Si vacancy with added 3 H near the interface of SiO2 on Si(001) (model 2), 2.7 angstroms inside the silicon from interface 1 / hybrid DFT (HSE06) (remark: one site in one model) / spin-only total magnetic moment of the supercell, charge state 0: 1 Bohr magnetons / maximum Hirshfeld spin moment on a single atom (Si), charge state 0: 0.44 Bohr magnetons